Simulation summary

β-Si3N4 (P63/m), interstitial O, net spin 1 μB at charge +1 and 0 μB at charge 0, in a metastable form at charge 0 by HISS (remark: this method missed its lab check) => transition level above valence band (+1/0) 1.21 eV, transition level below conduction band (+1/0) 5.42 eV
Mg on Sn's site in free-standing monolayer 1T-SnS2 by HSE06 (remark: such values missed their lab check) => transition level above valence band (0/-2) 1.83 eV, transition level below conduction band (0/-2) 0.69 eV, transition level relative to the vacuum level (0/-2) -5.61 eV
Rh-for-Pt substitution in a freestanding 1T-phase PtS$_2$ monolayer by r2SCAN+rVV10 (remark: such values missed their lab check) => transition level above valence band (+1/0) -0.20 eV, transition level below conduction band (+1/0) 2.26 eV, transition level relative to the vacuum level (+1/0) -6.88 eV, transition level above valence band (0/-1) 0.75 eV, transition level below conduction band (0/-1) 1.32 eV, transition level relative to the vacuum level (0/-1) -5.93 eV
Mo on Pt's site in free-standing monolayer 1T-PtSe2 by r2SCAN+rVV10 + spin-orbit coupling (remark: such values missed their lab check) => transition level above valence band (+1/0) 0.15 eV, transition level below conduction band (+1/0) 1.25 eV, transition level relative to the vacuum level (+1/0) -5.60 eV, transition level above valence band (0/-1) 0.96 eV, transition level below conduction band (0/-1) 0.44 eV, transition level relative to the vacuum level (0/-1) -4.79 eV
InP (indium phosphide), H incorporated on the P sublattice by HSE06 => transition level above valence band (+2/0) 0.70 eV, transition level below conduction band (+2/0) 0.71 eV
adatom of H on free-standing monolayer WS2 (2H) under 2% biaxial compression by r2SCAN+rVV10 + spin-orbit coupling (remark: the same atoms are lower as another defect; such values missed their lab check) => transition level above valence band (+1/0) 0.71 eV, transition level below conduction band (+1/0) 1.05 eV, transition level relative to the vacuum level (+1/0) -4.94 eV
alpha-quartz silica (P3$_2$21, no. 154), Cr incorporated on the Si sublattice, net spin 3 μB at charge -1 and 4 μB at charge -2, in a metastable form at charge -2 by DD-r2SCAN => transition level above valence band (-1/-2) 8.88 eV, transition level below conduction band (-1/-2) 1.70 eV
free-standing 2H-MoSe$_2$ monolayer with an adsorbed K atom by r2SCAN+rVV10 + spin-orbit coupling (remark: depends on the cell's size; a carrier spreads over the cell; such values missed their lab check) => transition level above valence band (+1/0) 1.13 eV, transition level below conduction band (+1/0) 0.33 eV, transition level relative to the vacuum level (+1/0) -4.35 eV
β-gallium oxide (C2/m, no. 12), Nb incorporated on the Ga sublattice, in its lowest form at each charge by HSE06 (remark: not checked against measurements) => transition level above valence band (+2/+1) 3.06 eV, pressure coefficient of the transition level's height above the valence band (+2/+1) 2 meV/GPa, pressure coefficient of the transition level's depth below the conduction band (+2/+1) 44 meV/GPa
S on Sn's site in free-standing monolayer SnS (puckered) by dielectric-dependent range-separated hybrid r2SCAN (remark: the same atoms are lower as another defect; such values missed their lab check) => transition level above valence band (+2/0) 0.62 eV, transition level below conduction band (+2/0) 2.47 eV, transition level relative to the vacuum level (+2/0) -5.05 eV
ZnTe (zinc telluride), Cr incorporated on the Zn sublattice by r2SCAN+rVV10 with HSE06 band edges (remark: spin-orbit coupling matters here, and is left out; less sure for a partly filled d or f shell; this method missed its lab check) => transition level above valence band (+1/0) 0.41 eV, transition level below conduction band (+1/0) 1.91 eV, transition level above valence band (0/-1) 1.26 eV, transition level below conduction band (0/-1) 1.06 eV [experiment: ZnTe (F-43m): defect level above the valence band 1.4 eV (for Cr, acceptor (-/0), substitutional on cation site)]
cubic aluminum phosphide, As interstitial by r2SCAN with HSE06 band edges (remark: a lower state may be missing; the guest may have taken a host atom's site; an unsure finite-size correction) => transition level above valence band (+3/+1) 0.44 eV, transition level below conduction band (+3/+1) 1.84 eV
MgO (magnesium oxide), H interstitial, in its lowest form at each charge by DD-r2SCAN (remark: not checked against measurements) => transition level above valence band (+1/-1) 6.05 eV, pressure coefficient of the transition level's height above the valence band (+1/-1) 20 meV/GPa, pressure coefficient of the transition level's depth below the conduction band (+1/-1) 44 meV/GPa
wurtzite AlN (P63mc), As on N's site by DD-RSH-CAM (remark: an unsure finite-size correction) => transition level above valence band (+6/+3) 0.87 eV, transition level below conduction band (+6/+3) 5.52 eV
InAl$_7$N$_8$ (Cm, no. 8), Au incorporated on the Al sublattice, an ordered alloy, on the 4b site with 4 N neighbours at a mean 1.90 Å by r2SCAN with HSE06 band edges (remark: spin-orbit coupling matters here, and is left out; less sure for a partly filled d or f shell; the host's gap may be too narrow) => transition level above valence band (-1/-2) 2.88 eV, transition level below conduction band (-1/-2) 1.65 eV
ζ-niobium pentoxide, W incorporated on the Nb sublattice by HSE06 (remark: spin-orbit coupling matters here, and is left out; less sure for a partly filled d or f shell; a lower state may be missing; the host's gap is unsure) => transition level above valence band (+1/0) 3.62 eV, transition level below conduction band (+1/0) 0.55 eV
Te-for-Se substitution in a freestanding 1T-phase SnSe$_2$ monolayer by dielectric-dependent range-separated hybrid r2SCAN (remark: such values missed their lab check) => transition level above valence band (+2/0) 0.44 eV, transition level below conduction band (+2/0) 1.92 eV, transition level relative to the vacuum level (+2/0) -6.60 eV
rutile tin dioxide, Li incorporated on the Sn sublattice by HSE06 (remark: the host's gap may be too narrow) => transition level above valence band (-1/-2) 1.54 eV, transition level below conduction band (-1/-2) 1.32 eV, transition level above valence band (-2/-3) 1.85 eV, transition level below conduction band (-2/-3) 1.01 eV
InGaZnO$_4$ (IGZO) (P2/m, no. 10), vacant In site, with its cations ordered, in its lowest form at each charge by HSE06 (remark: a doubtful state; not checked against measurements) => transition level above valence band (0/-2) 1.42 eV, pressure coefficient of the transition level's height above the valence band (0/-2) -19 meV/GPa, pressure coefficient of the transition level's depth below the conduction band (0/-2) 42 meV/GPa
Co_Mo–V_S complex in free-standing monolayer 2H-MoS$_2$ by rev-vdW-DF2 (remark: such values missed their lab check) => transition level above valence band (-1/-2) 2.19 eV, transition level below conduction band (-1/-2) -0.46 eV, transition level relative to the vacuum level (-1/-2) -3.98 eV
h-BN (P63/mmc), interstitial Si by DD-RSH-CAM (remark: a lower state may be missing; a charge may not be stable; this method missed its lab check) => transition level above valence band (+2/+1) 3.13 eV, transition level below conduction band (+2/+1) 3.60 eV, transition level above valence band (+1/0) 3.36 eV, transition level below conduction band (+1/0) 3.37 eV
hafnon (hafnium silicate), La incorporated on the Hf sublattice, in its lowest form at each charge by DD-r2SCAN (remark: not checked against measurements) => transition level above valence band (0/-1) 1.17 eV, pressure coefficient of the transition level's height above the valence band (0/-1) -3 meV/GPa, pressure coefficient of the transition level's depth below the conduction band (0/-1) 28 meV/GPa
GeSi$_3$ (P-4m2, no. 115), Re incorporated on the Si sublattice, an ordered alloy, on the 1c site with 4 Si neighbours at a mean 2.36 Å by HSE06 (remark: spin-orbit coupling matters here, and is left out; less sure for a partly filled d or f shell; this method missed its lab check) => transition level above valence band (0/-1) 0.33 eV, transition level below conduction band (0/-1) 0.60 eV
t-hafnium oxide, N incorporated on the O sublattice by HSE06 (remark: an unsure finite-size correction; a charge may not be stable; the host's gap may be too narrow; not checked against measurements) => transition level above valence band (+5/+4) 1.88 eV, transition level below conduction band (+5/+4) 4.43 eV
freestanding GaSe monolayer with one Se vacancy by r2SCAN+rVV10 (remark: such values missed their lab check) => transition level above valence band (+2/+1) -0.34 eV, transition level below conduction band (+2/+1) 2.93 eV, transition level relative to the vacuum level (+2/+1) -6.42 eV, transition level above valence band (+1/0) 0.09 eV, transition level below conduction band (+1/0) 2.50 eV, transition level relative to the vacuum level (+1/0) -5.99 eV
HfZrO$_4$ (HZO) (Cmmm, no. 65), Si incorporated on the O sublattice, on the 4g site with 1 Hf + 2 Zr neighbours at a mean 2.10 Å by DD-RSH-CAM (remark: an unsure finite-size correction) => transition level above valence band (+6/+4) 3.74 eV, transition level below conduction band (+6/+4) 2.71 eV
ScAl7N8 (Cm), interstitial Ta, an ordered alloy by G0W0 from r2SCAN + r2SCAN relaxation energies (remark: a lower state may be missing; spin-orbit coupling matters here, and is left out; less sure for a partly filled d or f shell; an unsure finite-size correction; the host's gap may be too narrow; not converged with the cell's size; not checked against measurements) => transition level above valence band (+5/+4) 1.57 eV
additional Co atom in carbon-doped oxide (SiCOH) with one methyl per Si atom, mean over cells' lowest sites by PBEsol on r2SCAN geometries (remark: not checked against measurements; the glass is a bond-switching model; this method may prefer other sites) => transition level above valence band (+1/0) 3.17 eV, transition level above valence band (0/-1) 4.33 eV
one Sb interstitial in carbon-doped oxide (SiCOH) with one in four bridges being CH$_2$, mean over cells' lowest sites by r²SCAN (remark: not checked against measurements; the glass is a bond-switching model; inside a band) => transition level above valence band (+3/+2) -0.74 eV, transition level above valence band (+2/+1) -0.21 eV
silicon atom replacing tungsten in a free-standing 2H-WSe$_2$ monolayer by dielectric-dependent range-separated hybrid r2SCAN (remark: such values missed their lab check) => transition level above valence band (-1/-2) 2.31 eV, transition level below conduction band (-1/-2) 0.27 eV, transition level relative to the vacuum level (-1/-2) -3.46 eV
Ta-for-Hf substitution in a freestanding 1T-phase HfS$_2$ monolayer by rev-vdW-DF2 (remark: such values missed their lab check) => transition level above valence band (+1/0) 0.86 eV, transition level below conduction band (+1/0) 0.37 eV, transition level relative to the vacuum level (+1/0) -5.66 eV, transition level above valence band (0/-1) 1.29 eV, transition level below conduction band (0/-1) -0.07 eV, transition level relative to the vacuum level (0/-1) -5.23 eV
LiNbO3-type lithium tantalate, As interstitial by HSE06 (remark: a lower state may be missing; the host's gap is unsure; the guest may have taken a host atom's site; this method missed its lab check) => transition level above valence band (+3/-1) 4.29 eV, transition level below conduction band (+3/-1) 1.20 eV